First-principles data

1. RuCoSi2 (P21): GGA-PBEsol average volume per atom 11.9 Å^3/atom